compound & symmetry & case & method & remark & result \\
\hline
the aqueous cleavage of the Si-N bond of Si(OH)3-NHSi(OH)3 (a cluster model of silicon nitride) by F⁻ & - & 3 further explicit waters, etchant at 1 mol/L, associative path & ωB97M-V/SMD//B3LYP-D4 & this method missed its lab check & electronic energy change from the isolated reactants to the product complex -91.4 kJ/mol \\
sinoite (disilicon dinitride oxide) & - & Al-vacancy pair (Al$_{Si}$–V$_{N}$), charge -1, spin 1/2, about C1 symmetry, nucleus: Si with 1 O at 1.65 Å and 2 N at 1.74 to 1.76 Å, with the most spin & hybrid DFT (HSE06) & - & site spin magnetisation (Voronoi-cell integration) 0.314 electrons; integrated s spin density inside the atomic PAW sphere 0.077 electrons; l = 1 component of the spin population in the atom's PAW sphere 0.107 electrons; d contribution to the site's PAW-sphere spin magnetisation 0.006 electrons \\
alpha-cristobalite SiO$_2$ (101) surface carrying 4.9 × 10¹⁴ single silanols/cm² & - & band of the O-H stretch of weakly hydrogen-bonded OH bonded to Si (2 modes per cell) at the reacting site before the step O-H* + HfCl4 → O-HfCl3* + HCl, 1.6 nm² supercell & DFT-PBEsol & - & average bond length for the stretching mode 0.985 Å \\
V_O in a-In-Ga-O (In:Ga = 2:1) & - & - & HISS & a learned potential made the glass; leaves out levels buried in the valence band; some of its traps are shallow in r2SCAN, and may ionise in a larger cell & standard deviation among sites of the filled Kohn-Sham defect level, charge state 0 0.51 eV \\
surface decomposition of Mo(CO)* to Mo* + CO* over Mo(110) & - & - & harmonic transition-state theory on r²SCAN+rVV10//rev-vdW-DF2 & the same calculation in rev-vdW-DF2 missed its lab check on barriers & base-10 logarithm of the forward reaction rate constant in s⁻¹ at 200 °C 10.9; base-10 logarithm of the forward reaction rate constant in s⁻¹ at 300 °C 11.4; base-10 logarithm of the forward reaction rate constant in s⁻¹ at 400 °C 11.7; log10 of the reverse rate constant in s⁻¹ at 300 °C, per site at unit coverages 12.0 \\
hydroxyl-covered monoclinic ZrO$_2$($\bar{1}$11) with a bridging OH density of 4.5 × 10¹⁴ cm⁻² & - & O atom (bonded to H and C; donating an H bond to O) of intact adsorbed acetic acid, adsorbed at an areal density of 0.75/nm² & r²SCAN on r²SCAN+rVV10 geometries & at best metastable, as a reacted form is lower; a bond of the surface opens & Q$_{Bader}$ of O (ground state) -1.25 e; Bader charge on O in the core-hole state, including the charge of the hole -0.71 e; adsorbate's uptake of Bader electrons in response to core ionisation (overstates the charge transfer) 0.17 \\
CO$_2$ on Al/Ni-terminated NiAl(110) with 8.5 preadsorbed CO per nm² & - & 0.94 nm² surface supercell & rev-vdW-DF2 & - & adsorbate O–C bond length 1.17 Å \\
•C≡Si_3 centre near the polar-face 4H-SiC/SiO$_2$ interface & - & 0.8 Å into the 4H-SiC from interface 2, the C face, (000-1), of 4H-SiC against SiO2, total charge 0, reaction: C-H + H2O → C-OH + H2 & HISS & one path at one site in one model; an end point may not be fully relaxed; the path dips below its end; not checked against measurements & reaction energy, ΔE 2.45 eV \\
gas-phase negative ion formation via e⁻ + RhH$_2$F → RhH$_2$ + F⁻ & - & - & B2GP-PLYP-D3(BJ)//ωB97X-D3(BJ) & not checked against measurements; a species has a lower, rearranged form & thermochemical threshold at 0 K 0.25 eV \\
beta-Si3N4 & P63/m & P on Si's site next to interstitial H, net spin 0 μB at charge +2 and 1 μB at charge +1, in a metastable form at charge +2 & DFT (r2SCAN) & a lower electronic state was found; it has rearranged away from the named sites; one charge is never the lowest (negative U); the pair isn't bound at some charges; the carrier changes its orbital on the way; one vibration describes it poorly; such barriers missed their lab check, and real ones can be far lower & classical barrier for hole capture at charge state +1 (configuration-coordinate diagram) 0.41 eV \\
aluminium & No. 225 & constant hydrostatic P = 4 GPa, tension ∥ [111], other σ$_{ij}$ relaxed, σ and ε referenced to the state under P alone & RPBE & - & true axial stress σ$_t$ under 1% tensile strain 1.07 GPa; true axial stress σ$_t$ under 2.5% tensile strain 2.56 GPa; true axial stress σ$_t$ under 5% tensile strain 4.79 GPa; true axial stress σ$_t$ under 7.5% tensile strain 6.75 GPa; true axial stress σ$_t$ under 10% tensile strain 8.43 GPa; true axial stress σ$_t$ under 12.5% tensile strain 9.85 GPa \\
diamond cubic Si & Fd-3m & interstitial C next to interstitial F, in its lowest form at each charge & DD-r²SCAN & - & lowest eigenvalue of the elastic dipole tensor in charge state 0 (positive for lattice expansion) 1.0 eV; intermediate principal elastic dipole component, charge 0 (sign convention: positive = expansive) 9.4 eV; maximum eigenvalue of the elastic dipole tensor P$_{ij}$ for q = 0 (positive = expansive) 19.0 eV \\
wurtzite AlN alloyed with Mg and Zr at 8.33% and 8.33% of the cation sites, respectively & - & stress-free, one Al$_{40}$Mg$_4$Zr$_4$N$_{48}$ SQS, most favourable unconstrained ferroelectric reversal path identified in a cell of 48 f.u. & DFT (r2SCAN) & not checked against measurements & polarisation switching barrier 78.2 meV per formula unit \\
[Ru(H$_2$O)$_6$]³⁺(aq) + NO$_2$⁻(aq) ⇌ [Ru(NO$_2$)(H$_2$O)$_5$]²⁺(aq) + H$_2$O & - & ligand, in any protonation state: nitrite & ωB97M-V/SMD//B3LYP-D4 with 12 explicit outer waters & this method missed its lab check; the method's mean absolute error on like measurements is 1.8 log units & log10 of the association constant at 25 °C 8.2; standard Gibbs free energy of reaction at 25 °C -46.9 kJ/mol \\
monoclinic P21/c HfO$_2$ with Zr replacing 25% of the cations, the Zr filling neighbouring cation planes one after another, normal to the polar phase's c axis & - & relaxed lattice, Hf$_{24}$Zr$_8$O$_{64}$ simulation cell & HSE06 on r²SCAN+rVV10 geometries & - & computed electronic band gap (counting any defect levels) 5.50 eV \\
amorphous mixed oxide of indium, gallium and zinc in the atomic proportions 3:1:2 & - & Zn atom (bonded to 4 O; 3.52 Å from the defect) at an O vacancy holding two H (charge +2; as one H on metal and a hydroxyl; the missing O was bonded to 1 In, 1 Ga and 2 Zn; nearest metals Zn at 1.7 Å, Ga at 2.0 Å, Zn at 2.1 Å, In at 3.0 Å and Ga at 3.4 Å) & HSE06 on r²SCAN geometries & such values missed their lab check; a learned potential made the glass; includes a lasting rearrangement of the glass & ⁶⁷Zn quadrupole coupling constant (C_Q) 20.9 MHz \\
bare Mo(110) versus β-Si3N4(0001) with 6.0 OH and 6.0 NH per nm² & - & initial uptake of MoCl5 after the inhibitor 3-hexyne (100 Pa; a full layer wherever it stays), precursor at 10 Pa & transition-state theory on r²SCAN+rVV10 (no better than guessing on published processes) & this method missed its lab check on sticking probabilities; first steps on ideal surfaces, not a film's selectivity; the limits are for a further step that takes 1 s or no time; the slab has a lower form; this approach missed its lab check on selectivity; uptake on Mo(110) is rough; uptake on hydroxylated Si3N4 may be too high & lower limit of log10 of the uptake rate on Mo(110) over that on hydroxylated Si$_3$N$_4$ at 250 °C 0.0; lower limit of log10 of the uptake rate on Mo(110) over that on hydroxylated Si$_3$N$_4$ at 400 °C 2.3; lower limit of log10 of the uptake rate on Mo(110) over that on hydroxylated Si$_3$N$_4$ at 550 °C -0.6; upper limit of log10 of the uptake rate on Mo(110) over that on hydroxylated Si$_3$N$_4$ at 250 °C 4.8; upper limit of log10 of the uptake rate on Mo(110) over that on hydroxylated Si$_3$N$_4$ at 400 °C 4.8; upper limit of log10 of the uptake rate on Mo(110) over that on hydroxylated Si$_3$N$_4$ at 550 °C 4.6 \\
a-SiOCN (11 at.% H, Si$_{40}$O$_{40}$N$_{18}$C$_{10}$H$_{14}$ supercell) & - & one NH3 molecule, site: one cell's bottleneck, ring: 10 Si, 4 C, 6 O, center to nearest atom of undisturbed glass: 1.13 Å, shortest contact: H–H 1.95 Å & r²SCAN+rVV10 & not checked against measurements; the glass is a bond-switching model & energy barrier for permeation from the gas phase to the highest saddle point on the most favourable path through the glass 0.51 eV; diffusion activation energy E$_D$ (maximum along the most favourable pathway through the glass, measured from the most stable site) 1.16 eV; change in the permeation barrier due to zero-point motion 0.10 eV \\
supported W_6 cluster on bare MgO(100) & - & lowest-energy structure found, unreacted with the surface & rev-vdW-DF2 & the same calculation in r2SCAN+rVV10 missed its lab check & cluster binding energy per atom vs. separated adatoms on the surface (positive = bound) 3.90 eV; E_(N−1) + E$_1$ − E$_N$ (adsorbed clusters and isolated adatom) 4.99 eV; formation energy per atom with respect to bulk metal 3.16 eV; cluster binding energy per atom with respect to atoms in vacuum (> 0 if bound) 5.57 eV; ΔE of fission into supported clusters of size 4 and 2 5.99 eV; ΔE of fission into supported clusters of size 3 and 3 6.60 eV \\
reaction [Fe(H$_2$O)$_6$]³⁺ + C$_2$H$_6$O$_7$P$_2$²⁻ ⇌ [Fe(C$_2$H$_7$O$_7$P$_2$)(OH)(H$_2$O)$_4$]⁺ + H$_2$O in aqueous solution & - & ligand, in any protonation state: 1-hydroxyethane-1,1-diphosphonate & ωB97M-V/C-PCM//B3LYP-D4 with no outer waters & the same calculation in ωB97M-V/SMD missed its lab check & log10 of the association constant at 25 °C 37.2 \\
Al(CH$_3$CH(CH$_2$)CH$_3$)I* → Al(CH$_3$CH(CH$_2$)CH$_3$)* + I* on the Al-terminated γ-TiAl(110) surface & - & - & RPBE//rev-vdW-DF2 & the top lies below the separated reactants or products & E$_a$ from the adsorbed reactant -0.02 eV \\
H/AlN(000$\bar{1}$) & - & reaction In(CH3)3(g) + H* → In(CH3)2* + CH4(g) (exchange with a surface group; the molecule's C atom bonds to the surface group's H atom, and the rest of the molecule stays on the surface) at a surface N atom, θ_H = 0.75 ML, cell area 1.00 nm² & transition-state theory on RPBE//r²SCAN+rVV10 & not checked against measurements & log10 r (r in s⁻¹ per free site), from the gas phase at 1 Torr and 1100 °C -2.7; log10 r (r in s⁻¹ per free site), from the gas phase at 1 Torr and 1350 °C -2.1; log10 r (r in s⁻¹ per free site), from the gas phase at 1 Torr and 1600 °C -1.7; log10 of the rate coefficient in s⁻¹ for crossing the barrier out of the adsorbed state at 1100 °C 9.6 \\
an As dangling bond (backed by one Al, one Ga and one In) near the interface of Al2O3 on As-terminated In0.5Ga0.5As(001) & - & 1.1 Å into the In0.5Ga0.5As from interface 1, the upper As-terminated (001) face of In0.5Ga0.5As against Al2O3, total charge 0, reaction: among the atoms of As• + HF, a step that breaks F-H and forms As-H & HISS & one path at one site in one model; a more direct path may be much lower; not checked against measurements & forward activation energy 0.08 eV; activation energy of the reverse reaction 0.89 eV \\
the aqueous cleavage of the Sn-O bond of Sn(OH)3-OSn(OH)3 (a cluster model of SnO2) by acetic acid & - & 3 further explicit waters, etchant at 1 mol/L, an alternative to the lowest path found, a path on which the metal first binds the new group & ωB97M-V/C-PCM//B3LYP-D4 & this method missed its lab check; the metal has fewer neighbors than in many solids, so may react far more easily than its film; the metal may hold too few waters; ωB97M-V's barriers on metals are below measured ones; forms with a further bridge, which can be much lower, were left out & ΔG‡(25 °C, largest rise from reactants or any earlier minimum) 55.2 kJ/mol \\
ruthenium monoaluminide & No. 221 & Ni diffusion via vacancies, on the Ru sublattice, in a pair with one Ru vacancy & optB86b-vdW on r²SCAN geometries & not checked against measurements & binding energy of the solute–vacancy pair (positive values mean binding) 0.11 eV \\
the aqueous equilibrium [AsO(OH)3] ⇌ [AsO2(OH)2]⁻ + H⁺ & - & - & DLPNO-CCSD(T)/CBS//B3LYP-D4 plus ωB97M-V/SMD solvation with no outer waters and a literature proton hydration energy & the same calculation in ωB97M-V/SMD missed its lab check; the method's mean absolute error on like measurements is 4.4 log units & −log K$_a$ at 25 °C 4.9 \\
oxidative addition RhCl(PF3)(g) + HI(g) → RhHClI(PF3)(g) & - & - & ωB97X-D3(BJ) & - & I···H distance for the cleaved bond in the product 3.00 Å; Mayer bond order of the broken I-H bond in the product 0.00; newly formed Rh–I bond distance in the product 2.55 Å; Rh–I Mayer bond order in the product (new bond) 1.00; newly formed Rh–H bond distance in the product 1.50 Å; Rh–H Mayer bond order in the product (new bond) 0.91 \\
an isolated pair of neutral Tc and Ag atoms & - & lowest electronic state found, classical scattering by the repulsive part of the potential, by centre-of-mass energy & scalar-relativistic CCSD(T) & not checked against measurements; less sure, as one determinant describes the pair poorly & diffusion cross-section Q⁽¹⁾ at E = 100 eV 4.86 Å²; diffusion cross-section Q⁽¹⁾ at E = 300 eV 3.12 Å²; diffusion cross-section Q⁽¹⁾ at E = 1000 eV 1.82 Å²; diffusion cross-section Q⁽¹⁾ at E = 3000 eV 0.995 Å² \\
LaCu$_2$Sn$_2$ & No. 129 & geometry optimized at the r²SCAN level & DFT (r2SCAN) & - & ⟨v$_F$⟩ 6.99 ×10⁵ m/s \\
ordered Hf$_{0.5}$Zr$_{0.5}$O$_2$ & No. 65 & B interstitial defect & DD-RSH-CAM & a lower state may be missing; this method missed its lab check & highest stable charge state 3 e \\
zirconium disilicide & No. 63 & jump of one host Si atom into a neighboring Si vacancy, Si(4c) → Si(4c) jump between equivalent sites, d = 2.6 Å, fractional displacement (-0.5, 0, -0.5), site with nearest neighbor Si at 2.60 Å & LAK + a wind-force scattering model & the same calculation in r2SCAN missed its lab check; the scattering model may not suit this case; its sign is often wrong in transition metals & electron-wind coefficient K = Z*$_{wind}$ ρ for current along the jump (negative for a push along the electron flow) -210 μΩ cm \\
conversion of ZnCl* + H* to Zn* + HCl* over the iridium (111) surface & - & - & harmonic transition-state theory on rev-vdW-DF2 & this method missed its lab check on barriers; no saddle was found on the path & 200 °C forward rate constant per site at unit coverages, log10(k/s⁻¹) -0.8; 300 °C forward rate constant per site at unit coverages, log10(k/s⁻¹) 1.8; 400 °C forward rate constant per site at unit coverages, log10(k/s⁻¹) 3.7; log10 of the reverse rate constant in s⁻¹ at 300 °C, per site at unit coverages 13.1 \\